First-principles data

VMnRuCo [F-43m], (110) surface, 6.2 Å film; PBEsol (remark: doubtful); γ$_{surf}$ 2.64 J/m²
monoclinic WP$_{4}$ (001) [No. 15], film thickness 10.9 Å; HSE06 (remark: doubtful: it includes the strain energy of another functional's geometry); γ$_{surf}$ 1.16 J/m²
Mg6S5Se [C2/m], (010) surface, 5.5 Å film; r2SCAN+D3(BJ) (remark: doubtful: it includes the strain energy of another functional's geometry); γ$_{surf}$ 1.41 J/m²
La3NPSb [P21/m], (110) surface, 11.5 Å film; r2SCAN; γ$_{surf}$ 0.79 J/m²
tetragonal GdCoSi$_{3}$ (100) [No. 107], film thickness 6.0 Å; CHGNet 0.3.0 (machine-learned potential); γ$_{surf}$ 0.90 J/m²
orthorhombic BaSn$_{2}$O$_{3}$ (001) [No. 74], film thickness 15.4 Å; PBEsol; γ$_{surf}$ 0.29 J/m²
monoclinic Li$_{2}$PbGeS$_{3}$Se (010) [No. 8], film thickness 9.2 Å; r2SCAN (remark: doubtful: it includes the strain energy of another functional's geometry); γ$_{surf}$ 0.40 J/m²
hexagonal La$_{2}$PdAgGe$_{2}$ (11$\bar{2}$0) [No. 187], film thickness 4.4 Å; r2SCAN; γ$_{surf}$ 1.15 J/m²
hexagonal Hf$_{6}$Si$_{2}$P (10$\bar{1}$0) [No. 189], film thickness 12.4 Å; PET-OMat-S (machine-learned potential); γ$_{surf}$ 1.98 J/m²
monoclinic Ga$_{3}$NAsSb (010) [No. 8], film thickness 7.6 Å; r2SCAN; γ$_{surf}$ 0.41 J/m²
NaCl-type yttrium antimonide (001), film thickness 12.2 Å; HSE06 (remark: doubtful: it includes the strain energy of another functional's geometry); γ$_{surf}$ 0.57 J/m²
NbAu2Ag [R3m], (11-20) surface, 4.4 Å film; MACE-MPA-0 (machine-learned potential); γ$_{surf}$ 1.15 J/m²
rhombohedral cesium dibromoiodide (CsIBr$_{2}$) [No. 166], (11$\bar{2}$0) surface plane, film thickness 6.4 Å; MACE-MPA-0 (machine-learned potential); γ$_{surf}$ 0.06 J/m²
Nb2Co3Cu [Ama2], (110) surface, 8.5 Å film; vdW-DF2 (remark: doubtful: it includes the strain energy of another functional's geometry); γ$_{surf}$ 1.92 J/m²
orthorhombic CaCuAl (100) [No. 62], film thickness 3.5 Å; r2SCAN; γ$_{surf}$ 1.01 J/m²
hexagonal LaNi$_{2}$Ga (10$\bar{1}$0) [No. 194], film thickness 7.2 Å; HSEsol (remark: doubtful: it includes the strain energy of another functional's geometry); γ$_{surf}$ 1.66 J/m²